Simulation summary

Zr8ZnN4 [P-1]; BLYP; average DOS within approximately ±0.4 eV of the Fermi level: 0.627 states/eV per atom
NaNb3O8 [Pmmn, orthorhombic], Hf-on-Nb substitution (Hf_Nb) (4-fold site), 1 out of 12; HSE06 hybrid DFT; calculated largest spacing between adjacent energy levels near the Fermi level: 2.251 eV; calculated HOMO-LUMO gap: 1.739 eV; total spin moment per cell: 1 μB; highest spin magnetic moment among all atomic sites: 0.455 μB